Relaxed structures from a DFT study of N on O's site near the interface of amorphous Al2O3 on amorphous In3GaZn2O8

They can include metastable forms and reference structures, such as a clean host or a free molecule. Learned potentials proposed many of the starting structures, and made any amorphous part.

A periodic cell (Al52Ga10In30NO157Zn20, charge +2, net moment 1 μB), relaxed in r2SCAN:
270
Lattice="11 0 0 0 11 0 0 0 26.1985" pbc="T T T"
O 0.318 10.086 0.224
O 7.53 9.487 0.253
In 8.228 3.53 0.423
O 5.53 7.18 0.635
In 2.56 3.744 0.663
Zn 6.92 0.25 0.792
Zn 3.588 0.335 0.772
O 9.24 5.182 1.015
Ga 5.731 5.293 1.049
In 3.452 7.455 1.09
In 9.39 9.111 1.074
O 5.992 3.203 1.161
O 1.303 7.749 1.159
O 3.858 5.218 1.434
In 0.099 6.035 1.425
Zn 0.053 2.411 1.628
O 9.186 2.228 1.707
O 3.278 9.669 1.736
O 3.31 2.023 1.934
Zn 1.341 9.714 1.959
O 1.057 3.952 2.288
O 5.863 0.103 2.439
O 9.47 7.494 2.409
O 0.877 0.779 2.57
O 8.879 10.502 2.596
Zn 8.481 5.727 2.719
In 5.349 2.119 2.79
O 6.544 5.631 2.758
O 3.938 7.257 3.162
Zn 4.125 5.175 3.424
Ga 10.353 0.08 3.518
Ga 2.355 1.512 3.481
Zn 8.892 2.716 3.529
O 0.584 6.489 3.627
In 4.304 9.433 3.554
O 0.275 9.428 3.665
O 7.182 1.955 3.935
O 9.464 4.491 4.016
Ga 10.229 7.733 4.116
In 7.291 10.68 4.129
O 4.718 3.511 4.231
O 6.165 8.914 4.238
O 3.542 0.323 4.295
In 0.663 4.408 4.327
Zn 2.324 7.099 4.284
O 10.075 1.497 4.616
In 6.436 6.87 4.554
O 2.661 5.265 4.845
O 1.793 2.53 4.921
O 8.571 7.106 5.004
O 2.966 8.677 5.243
Zn 1.214 9.478 5.396
In 6.358 2.856 5.62
O 8.873 10.14 5.581
O 6.891 4.957 5.683
O 10.883 8.068 5.93
Zn 4.37 0.459 6.022
O 6.394 0.472 5.987
In 3.19 3.819 6.149
In 8.985 4.985 6.053
O 5.186 6.868 6.246
O 0.119 4.78 6.338
In 9.204 1.019 6.465
Zn 1.23 1.519 6.552
O 4.566 2.324 6.623
O 8.192 2.924 6.75
In 8.905 8.367 6.805
O 1.253 10.584 6.932
Zn 0.414 6.511 7.072
In 3.891 8.165 7.097
Zn 5.897 5.436 7.305
O 10.674 1.836 7.608
O 4.368 10.239 7.592
O 9.38 6.414 7.668
O 2.171 2.803 7.761
O 1.795 7.666 7.932
O 7.215 8.687 7.962
In 6.505 10.714 7.974
O 4.218 4.665 8.082
Ga 0.936 9.362 8.245
O 8.397 0.535 8.384
In 4.067 2.52 8.69
In 7.818 2.75 8.818
O 6.883 4.797 8.925
O 10.217 9.131 8.947
O 5.991 1.655 8.951
In 0.432 2.995 9.086
O 4.407 7.888 9.177
Zn 8.662 5.637 9.274
O 9.517 3.889 9.71
In 4.011 10.057 9.712
O 1.882 9.61 9.842
Zn 2.362 7.392 9.864
In 6.641 8.049 9.851
In 4.86 5.194 10.028
In 9.349 0.052 10.132
O 3.3 1.08 10.065
O 6.159 10.084 10.174
Zn 1.506 0.386 10.547
O 10.898 1.358 10.507
O 1.809 3.598 10.517
Ga 10.212 8.017 10.517
O 8.569 7.138 10.57
O 4.681 3.245 10.739
O 0.614 6.873 10.757
O 8.042 1.709 10.866
Zn 6.056 1.774 10.966
O 3.271 6.189 11.158
O 6.078 6.448 11.152
Ga 3.113 2.527 11.538
O 9.792 9.537 11.602
In 9.149 3.198 11.737
O 3.954 9.345 11.704
In 1.509 5.167 11.927
In 4.646 7.383 12.348
Zn 5.788 10.232 12.271
O 2.126 0.934 12.399
Zn 7.837 6.45 12.373
O 5.395 1.033 12.596
O 10.896 3.494 12.735
O 7.894 4.514 12.669
O 6.45 8.519 12.708
O 2.809 3.727 12.938
In 2.523 9.57 13.091
Ga 0.752 1.846 13.188
Ga 10.254 9.811 13.371
O 10.414 0.643 13.572
O 0.688 8.675 13.72
O 0.716 5.708 13.845
O 3.452 7.758 13.918
O 8.466 7.067 14.085
O 5.694 3.447 14.181
Ga 6.041 1.579 14.256
O 7.869 2.183 14.347
Al 7.45 3.977 14.325
Zn 3.908 4.016 14.434
Al 0.062 4.191 14.557
In 7.223 8.659 14.647
O 0.955 2.638 14.793
Al 0.706 7.187 14.804
O 6.403 10.616 14.786
O 9.28 9.812 14.939
N 2.712 10.359 14.985
O 9.38 4.357 15.135
In 9.241 1.025 15.405
O 7.096 5.346 15.45
O 4.027 5.705 15.73
Al 8.807 6.078 15.669
Al 3.703 7.555 15.708
O 10.284 7.245 15.869
O 5.613 7.646 15.911
O 3.188 9.416 15.88
O 1.97 6.954 15.991
O 5.306 1.536 16.098
O 3.031 3.493 16.299
O 0.653 4.443 16.432
Al 5.68 5.801 16.407
Al 9.767 8.854 16.402
Al 6.206 0.069 16.491
Al 1.249 2.663 16.563
Al 2.349 5.234 16.551
Al 1.877 10.523 16.616
O 8.073 8.411 16.721
O 10.397 2.138 16.809
O 7.905 0.376 16.941
O 2.019 1.165 17.006
Al 4.538 2.84 17.046
O 0.286 9.756 16.974
Al 9.642 3.739 17.205
O 5.599 4.213 17.364
O 8.825 5.328 17.431
O 5.469 9.789 17.425
Al 6.503 8.225 17.513
O 7.98 2.977 17.737
O 3.773 7.743 17.818
O 6.52 6.426 17.986
Al 7.232 4.575 18.057
O 2.361 5.366 18.323
O 2.577 10.247 18.303
Al 7.872 1.362 18.404
Al 4.074 9.359 18.396
O 4.115 2.067 18.552
O 1.382 2.755 18.701
Al 2.471 1.234 18.828
Al 0.773 9.684 18.788
Al 2.621 6.987 18.924
O 10.175 3.655 19.041
O 6.399 0.681 19.14
O 1.256 8.049 19.178
Al 1.093 4.47 19.253
O 6.743 8.563 19.276
O 10.102 9.211 19.334
O 9.267 1.036 19.438
O 0.771 0.358 19.504
Al 10.813 1.995 19.451
O 0.028 5.844 19.541
Al 7.155 6.839 19.714
O 7.475 4.808 19.843
Al 9.383 5.115 19.929
Al 5.021 1.607 20.028
O 8.873 6.886 20.029
Al 10.586 7.525 19.959
O 4.464 9.405 20.162
Al 6.315 10.036 20.302
Al 9.4 10.487 20.301
O 3.239 0.966 20.506
O 3.385 6.807 20.508
O 1.858 4.359 20.926
O 5.881 6.431 20.895
O 5.893 2.88 20.997
O 7.897 10.287 21.081
O 0.412 2.04 21.199
Al 6.102 4.68 21.328
Al 4.778 7.811 21.291
O 5.503 0.412 21.381
Al 0.919 0.323 21.474
O 1.979 9.878 21.511
Al 3.714 10.516 21.515
O 9.796 4.68 21.608
Al 2.927 5.574 21.677
O 0.05 7.534 21.672
O 10.361 10.547 21.745
O 6.107 8.835 21.971
Al 1.34 3.157 22.124
O 4.334 4.635 22.226
Al 6.482 1.707 22.336
Al 1.623 8.235 22.395
Al 0.038 5.824 22.522
O 3.558 8.327 22.567
O 8.143 2.33 22.703
Al 7.486 9.62 22.667
O 7.142 4.894 22.835
O 1.816 6.377 22.782
O 2.735 2.5 23.037
Al 8.788 4.153 22.98
O 0.585 4.117 23.342
O 3.921 10.951 23.308
O 0.995 0.549 23.395
Al 10.378 10.049 23.42
Al 4.124 3.465 23.54
O 8.921 8.945 23.462
O 6.952 0.118 23.558
O 5.55 2.426 23.704
O 9.729 5.918 23.752
Al 2.622 0.94 23.895
O 0.705 8.91 23.87
O 4.935 6.466 24.087
Al 6.489 5.793 24.238
Al 4.075 7.939 24.203
Al 8.555 1.586 24.28
Al 9.173 7.417 24.412
Al 5.354 10.823 24.358
O 9.81 0.36 24.574
O 9.318 3.388 24.612
O 7.483 7.152 24.841
O 5.316 9.121 24.829
Al 0.047 3.874 24.984
O 3.982 3.411 25.324
O 2.75 8.057 25.34
Al 0.501 0.625 25.37
O 2.314 0.622 25.561
Al 5.66 2.603 25.599
O 6.552 4.634 25.582
Al 0.966 8.442 25.623
O 7.435 1.805 25.655
O 5.155 0.783 25.844
O 10.217 7.79 25.778
Al 6.485 8.238 25.838
O 0.442 2.351 25.867
O 1.006 4.97 25.986

A periodic cell (Al52Ga10In30NO157Zn20, charge +3), relaxed in r2SCAN:
270
Lattice="11 0 0 0 11 0 0 0 26.1985" pbc="T T T"
O 0.314 10.082 0.226
O 7.526 9.483 0.261
In 8.217 3.532 0.42
O 5.512 7.173 0.599
In 2.558 3.746 0.66
Zn 6.908 0.246 0.787
Zn 3.583 0.342 0.776
O 9.249 5.177 0.998
Ga 5.726 5.295 1.031
In 3.449 7.462 1.085
In 9.39 9.112 1.073
O 5.996 3.214 1.156
O 1.306 7.75 1.156
O 3.856 5.221 1.428
In 0.109 6.031 1.424
Zn 0.055 2.418 1.634
O 9.186 2.242 1.709
O 3.28 9.673 1.735
O 3.317 2.03 1.939
Zn 1.343 9.718 1.954
O 1.057 3.964 2.288
O 5.861 0.118 2.441
O 9.488 7.491 2.403
O 0.882 0.785 2.57
O 8.894 10.51 2.595
O 6.559 5.644 2.728
Zn 8.496 5.728 2.702
In 5.356 2.132 2.786
O 3.959 7.268 3.155
Zn 4.132 5.188 3.409
Ga 10.362 0.087 3.527
Ga 2.361 1.51 3.481
Zn 8.907 2.733 3.529
In 4.323 9.446 3.543
O 0.605 6.5 3.632
O 0.289 9.435 3.664
O 7.196 1.962 3.932
O 9.486 4.508 4.014
Ga 10.253 7.743 4.106
In 7.308 10.697 4.119
O 4.731 3.529 4.229
O 6.194 8.93 4.197
O 3.536 0.317 4.309
In 0.68 4.42 4.333
Zn 2.347 7.113 4.281
In 6.457 6.892 4.507
O 10.093 1.519 4.613
O 2.674 5.278 4.835
O 1.809 2.54 4.918
O 8.593 7.129 4.994
O 3.003 8.675 5.258
Zn 1.25 9.482 5.38
In 6.384 2.875 5.607
O 6.92 4.971 5.629
O 8.9 10.172 5.572
O 10.91 8.087 5.93
Zn 4.389 0.446 6.025
O 6.404 0.459 5.989
In 9.005 5.021 6.043
In 3.228 3.816 6.108
O 5.262 6.94 6.236
O 0.137 4.786 6.362
In 9.227 1.049 6.463
Zn 1.27 1.517 6.546
O 4.6 2.317 6.602
O 8.213 2.951 6.751
In 8.919 8.394 6.773
O 1.319 10.593 6.91
Zn 0.438 6.537 7.07
In 3.919 8.171 7.113
Zn 5.952 5.477 7.245
O 10.721 1.797 7.627
O 4.386 10.252 7.648
O 9.409 6.459 7.657
O 2.216 2.803 7.757
O 4.248 4.698 7.985
O 1.815 7.693 7.964
O 7.273 8.727 7.988
In 6.536 10.736 7.981
Ga 0.98 9.406 8.243
O 8.412 0.586 8.386
In 4.129 2.578 8.65
In 7.816 2.796 8.815
O 6.912 4.86 8.873
O 5.994 1.668 8.979
In 0.45 3.075 9.019
O 10.273 9.216 8.985
O 4.46 7.797 9.182
Zn 8.683 5.688 9.255
O 9.541 3.942 9.682
O 1.952 9.703 9.819
In 4.043 10.134 9.753
In 4.856 5.391 9.889
Zn 2.388 7.439 9.887
In 6.702 8.085 9.871
In 9.412 0.128 10.115
O 3.288 1.249 10.207
O 6.162 10.104 10.175
O 1.806 3.811 10.423
O 10.928 1.482 10.527
Ga 10.233 8.095 10.539
Zn 1.509 0.446 10.593
O 4.772 3.43 10.648
O 8.62 7.169 10.584
O 8.059 1.762 10.848
O 0.661 7.004 10.847
Zn 6.073 1.879 10.994
O 6.127 6.47 11.149
O 3.285 6.224 11.198
Ga 3.169 2.816 11.345
O 9.829 9.61 11.624
In 9.223 3.214 11.7
O 3.994 9.344 11.707
In 1.481 5.25 11.941
Zn 5.832 10.25 12.272
Zn 7.868 6.426 12.366
In 4.699 7.397 12.352
O 1.864 0.504 12.533
O 5.428 1.046 12.577
O 10.948 3.486 12.739
O 7.927 4.488 12.655
O 6.496 8.538 12.703
O 2.745 3.637 12.908
In 2.468 9.524 13.008
Ga 0.742 1.786 13.203
Ga 10.253 9.882 13.398
O 10.275 0.718 13.596
O 0.679 8.72 13.844
O 0.718 5.716 13.869
O 3.474 7.772 13.91
O 5.651 3.436 14.132
O 8.479 7.035 14.093
Ga 6.017 1.567 14.257
Al 7.409 3.954 14.284
O 7.811 2.184 14.403
Zn 3.853 3.911 14.425
Al 0.082 4.164 14.556
In 7.249 8.651 14.643
O 0.982 2.603 14.795
O 6.37 10.592 14.787
Al 0.673 7.179 14.855
O 9.271 9.796 14.961
O 9.405 4.321 15.148
N 2.571 10.12 15.079
In 9.188 1.031 15.434
O 7.091 5.31 15.418
O 4.024 5.649 15.712
Al 8.806 6.022 15.665
Al 3.747 7.455 15.666
O 10.261 7.219 15.92
O 5.601 7.596 15.891
O 3.186 9.369 15.885
O 1.995 6.97 15.99
O 5.264 1.506 16.087
O 3.035 3.466 16.298
O 0.686 4.441 16.403
Al 5.687 5.744 16.393
Al 9.718 8.83 16.429
Al 6.179 0.047 16.492
Al 1.249 2.658 16.571
Al 2.358 5.214 16.558
O 8.023 8.411 16.725
Al 1.738 10.534 16.698
O 10.403 2.119 16.815
O 7.872 0.344 16.955
O 2.053 1.156 16.974
O 0.216 9.73 17.037
Al 4.527 2.807 17.059
Al 9.605 3.699 17.208
O 5.599 4.172 17.353
O 8.795 5.287 17.425
O 5.388 9.758 17.378
Al 6.45 8.187 17.501
O 7.962 2.931 17.748
O 3.779 7.706 17.836
O 6.502 6.39 17.974
Al 7.217 4.534 18.073
O 2.355 5.34 18.326
O 2.542 10.203 18.291
Al 7.84 1.32 18.425
Al 4.048 9.322 18.428
O 4.1 2.048 18.568
O 1.37 2.735 18.676
Al 2.462 1.226 18.852
Al 2.623 6.953 18.944
Al 0.762 9.644 18.869
O 10.159 3.628 19.037
O 6.36 0.63 19.133
O 1.249 8.005 19.192
Al 1.079 4.449 19.257
O 6.697 8.543 19.256
O 9.248 1.005 19.442
Al 10.791 1.972 19.446
O 10.097 9.182 19.39
O 0.764 0.352 19.489
O 0.006 5.815 19.534
Al 7.133 6.818 19.703
O 7.462 4.773 19.846
Al 9.365 5.086 19.937
Al 5 1.568 20.049
O 8.85 6.859 20.017
Al 10.565 7.486 19.975
O 4.438 9.377 20.174
Al 6.287 9.999 20.321
Al 9.377 10.468 20.326
O 3.225 0.923 20.513
O 3.378 6.781 20.529
O 1.845 4.34 20.925
O 5.868 6.401 20.883
O 5.887 2.846 20.995
O 7.872 10.258 21.085
O 0.403 2.032 21.186
Al 6.091 4.65 21.328
Al 4.769 7.772 21.315
O 5.489 0.38 21.392
Al 0.898 0.32 21.498
O 1.928 9.853 21.481
Al 3.681 10.459 21.541
O 9.787 4.662 21.613
Al 2.917 5.546 21.691
O 0.029 7.502 21.683
O 10.335 10.558 21.765
O 6.101 8.802 21.966
Al 1.324 3.142 22.128
O 4.328 4.605 22.221
Al 6.479 1.677 22.342
Al 1.598 8.22 22.397
Al 0.03 5.803 22.537
O 3.54 8.37 22.555
O 8.136 2.315 22.706
Al 7.468 9.598 22.679
O 7.131 4.88 22.828
O 1.814 6.369 22.788
O 2.724 2.492 23.033
Al 8.774 4.139 22.983
O 0.579 4.109 23.345
O 3.899 10.943 23.318
O 0.991 0.55 23.391
Al 10.357 10.038 23.434
Al 4.118 3.442 23.537
O 8.908 8.931 23.468
O 6.94 0.103 23.557
O 5.539 2.399 23.703
O 9.719 5.899 23.763
Al 2.611 0.942 23.904
O 0.692 8.907 23.867
O 4.934 6.496 24.003
Al 6.473 5.797 24.217
Al 4.067 7.96 24.193
Al 8.558 1.587 24.288
Al 9.166 7.402 24.419
Al 5.341 10.833 24.361
O 9.805 0.354 24.585
O 9.31 3.378 24.613
O 7.472 7.146 24.837
O 5.314 9.128 24.823
Al 0.037 3.876 24.99
O 3.977 3.405 25.32
O 2.745 8.06 25.331
Al 0.491 0.624 25.383
O 2.302 0.626 25.569
Al 5.657 2.604 25.597
O 6.529 4.632 25.559
Al 0.961 8.439 25.621
O 7.429 1.802 25.655
O 10.214 7.787 25.777
Al 6.482 8.241 25.83
O 5.148 0.786 25.85
O 0.431 2.352 25.871
O 1.008 4.97 25.981

A periodic cell (Al52Ga10In30NO157Zn20, charge +1), relaxed in r2SCAN:
270
Lattice="11 0 0 0 11 0 0 0 26.1985" pbc="T T T"
O 7.529 9.483 0.248
O 0.314 10.084 0.218
In 8.228 3.523 0.41
O 5.538 7.185 0.644
In 2.558 3.742 0.658
Zn 6.911 0.241 0.79
Zn 3.58 0.333 0.762
O 9.238 5.175 1.016
Ga 5.731 5.293 1.044
In 3.454 7.458 1.085
In 9.387 9.109 1.072
O 5.985 3.193 1.153
O 1.302 7.746 1.151
O 3.857 5.218 1.427
In 0.093 6.035 1.416
Zn 0.049 2.405 1.626
O 9.18 2.228 1.707
O 3.272 9.671 1.735
O 3.303 2.019 1.928
Zn 1.335 9.713 1.956
O 1.054 3.948 2.283
O 5.859 0.1 2.437
O 9.462 7.491 2.408
O 0.872 0.777 2.575
O 8.875 10.499 2.596
Zn 8.476 5.72 2.719
In 5.344 2.115 2.788
O 6.538 5.627 2.757
O 3.929 7.26 3.158
Zn 4.125 5.177 3.421
Ga 10.347 0.076 3.524
Ga 2.351 1.516 3.484
Zn 8.884 2.713 3.531
O 0.58 6.491 3.618
In 4.296 9.435 3.555
O 0.27 9.425 3.661
O 7.174 1.953 3.938
O 9.457 4.488 4.016
Ga 10.22 7.729 4.117
In 7.286 10.681 4.136
O 4.716 3.511 4.221
O 6.16 8.913 4.232
O 3.545 0.33 4.292
In 0.66 4.412 4.32
Zn 2.319 7.102 4.286
O 10.064 1.493 4.619
In 6.435 6.87 4.556
O 2.66 5.266 4.838
O 1.786 2.538 4.919
O 8.565 7.109 5.007
O 2.957 8.684 5.243
Zn 1.203 9.477 5.401
In 6.343 2.857 5.623
O 8.87 10.14 5.582
O 6.886 4.961 5.678
O 10.873 8.067 5.924
Zn 4.362 0.456 6.03
O 6.39 0.471 5.994
In 8.982 4.981 6.059
In 3.174 3.836 6.168
O 5.172 6.87 6.24
O 0.118 4.801 6.323
In 9.197 1.018 6.475
Zn 1.207 1.547 6.561
O 4.547 2.326 6.615
O 8.175 2.925 6.747
In 8.902 8.371 6.821
O 1.19 10.607 6.92
Zn 0.408 6.521 7.082
In 3.889 8.175 7.105
Zn 5.898 5.446 7.305
O 10.644 1.91 7.592
O 4.36 10.239 7.594
O 9.375 6.41 7.673
O 2.156 2.816 7.77
O 1.787 7.688 7.922
O 7.206 8.688 7.968
In 6.496 10.717 7.99
O 4.212 4.666 8.064
Ga 0.92 9.386 8.247
O 8.4 0.53 8.392
In 4.056 2.509 8.69
In 7.823 2.759 8.823
O 5.997 1.67 8.939
O 6.874 4.806 8.918
O 10.197 9.129 8.935
In 0.425 2.987 9.123
O 4.418 7.901 9.177
Zn 8.65 5.644 9.287
O 9.499 3.893 9.732
In 4.004 10.05 9.745
O 1.867 9.604 9.836
Zn 2.316 7.446 9.877
In 6.624 8.062 9.869
O 3.315 1.055 10.021
In 4.825 5.213 10.015
In 9.345 0.06 10.156
O 6.147 10.098 10.188
O 10.925 1.329 10.491
O 1.792 3.656 10.523
Ga 10.186 8.031 10.519
Zn 1.558 0.379 10.608
O 8.543 7.15 10.574
O 4.661 3.254 10.721
O 0.57 6.871 10.737
Zn 6.031 1.741 10.946
O 8.036 1.712 10.865
O 3.239 6.229 11.116
O 6.05 6.447 11.15
Ga 3.092 2.634 11.571
O 9.795 9.539 11.613
In 9.101 3.212 11.768
O 3.894 9.354 11.755
In 1.481 5.232 11.936
In 4.605 7.389 12.339
Zn 5.735 10.227 12.342
O 2.168 1.122 12.366
Zn 7.8 6.472 12.388
O 5.408 1.048 12.596
O 10.863 3.512 12.734
O 7.868 4.541 12.69
O 6.426 8.506 12.712
O 2.85 3.891 12.932
Ga 0.731 1.869 13.177
In 2.622 9.592 13.346
Ga 10.303 9.794 13.382
O 10.431 0.635 13.556
O 0.706 8.651 13.766
O 0.678 5.722 13.853
O 3.452 7.675 13.951
O 8.45 7.058 14.102
O 5.697 3.463 14.194
Ga 6.038 1.597 14.255
O 7.881 2.196 14.321
Al 7.451 3.989 14.35
Zn 3.926 4.085 14.449
Al 0.047 4.204 14.558
In 7.22 8.651 14.654
O 0.966 2.672 14.771
Al 0.715 7.179 14.842
O 6.45 10.625 14.76
O 9.285 9.807 14.926
N 3.116 10.563 15.054
O 9.373 4.367 15.153
In 9.232 1.01 15.387
O 7.103 5.334 15.502
Al 8.805 6.092 15.7
O 4.039 5.691 15.777
Al 3.698 7.547 15.752
O 10.284 7.235 15.89
O 5.636 7.633 15.934
O 1.965 6.893 16.026
O 3.215 9.297 16.003
O 5.376 1.566 16.107
O 3.029 3.471 16.304
Al 5.684 5.805 16.447
Al 9.789 8.86 16.393
Al 6.212 0.06 16.462
Al 1.234 2.643 16.543
O 0.639 4.422 16.462
Al 1.967 10.505 16.491
Al 2.353 5.201 16.578
O 8.097 8.399 16.72
O 10.381 2.137 16.779
O 7.912 0.363 16.933
O 0.326 9.75 16.908
O 1.933 1.137 17.008
Al 4.548 2.835 17.043
Al 9.659 3.743 17.197
O 5.595 4.211 17.407
O 5.524 9.789 17.438
O 8.845 5.327 17.465
Al 6.531 8.222 17.521
O 7.989 2.978 17.733
O 3.819 7.685 17.86
O 6.545 6.421 18.007
Al 7.242 4.569 18.066
O 2.376 5.337 18.348
Al 4.063 9.351 18.303
O 2.587 10.268 18.291
Al 7.877 1.359 18.386
O 4.107 2.03 18.527
O 1.386 2.733 18.723
Al 0.794 9.686 18.704
Al 2.459 1.194 18.795
Al 2.625 6.969 18.931
O 10.184 3.643 19.045
O 6.411 0.692 19.145
O 1.269 8.053 19.149
Al 1.096 4.448 19.256
O 6.778 8.558 19.284
O 10.112 9.201 19.274
O 9.271 1.027 19.422
Al 10.819 1.981 19.448
O 0.761 0.331 19.503
O 0.043 5.837 19.533
Al 7.172 6.838 19.723
O 7.482 4.8 19.858
Al 9.395 5.113 19.913
Al 10.607 7.526 19.93
Al 5.01 1.602 20.009
O 8.891 6.882 20.035
O 4.472 9.402 20.122
Al 6.318 10.042 20.266
Al 9.412 10.466 20.264
O 3.228 0.964 20.501
O 3.374 6.798 20.521
O 1.852 4.351 20.939
O 5.881 6.431 20.892
O 5.874 2.881 20.989
O 7.905 10.283 21.057
O 0.406 2.017 21.204
Al 6.105 4.679 21.319
Al 4.775 7.819 21.261
Al 0.926 0.297 21.434
O 5.5 0.41 21.37
O 1.996 9.866 21.517
Al 3.723 10.512 21.483
O 9.8 4.675 21.6
O 0.071 7.527 21.648
Al 2.924 5.566 21.688
O 10.37 10.515 21.717
O 6.102 8.837 21.967
Al 1.334 3.138 22.121
O 4.332 4.631 22.239
Al 6.472 1.708 22.315
Al 1.633 8.223 22.386
Al 0.041 5.818 22.507
O 3.566 8.304 22.562
Al 7.493 9.618 22.64
O 8.134 2.327 22.691
O 7.141 4.889 22.833
O 1.813 6.366 22.797
O 2.727 2.478 23.04
Al 8.788 4.144 22.966
O 0.58 4.1 23.339
O 3.925 10.935 23.294
O 0.98 0.517 23.394
O 8.925 8.946 23.448
Al 10.392 10.05 23.399
O 6.962 0.116 23.548
Al 4.116 3.447 23.536
O 5.547 2.412 23.699
O 9.736 5.922 23.742
Al 2.613 0.907 23.876
O 0.701 8.892 23.863
O 4.936 6.456 24.121
Al 6.494 5.787 24.236
Al 4.079 7.933 24.198
Al 8.531 1.561 24.262
Al 5.358 10.816 24.341
Al 9.178 7.421 24.399
O 9.801 0.352 24.563
O 9.308 3.383 24.604
O 7.489 7.149 24.834
O 5.318 9.116 24.824
Al 0.04 3.864 24.977
O 3.982 3.403 25.322
O 2.754 8.062 25.337
Al 0.493 0.619 25.356
O 2.309 0.614 25.548
O 7.429 1.795 25.649
Al 5.654 2.587 25.596
O 6.561 4.635 25.587
Al 0.965 8.437 25.615
O 5.152 0.769 25.835
O 10.214 7.786 25.777
Al 6.486 8.232 25.828
O 0.432 2.342 25.864
O 0.999 4.96 25.982
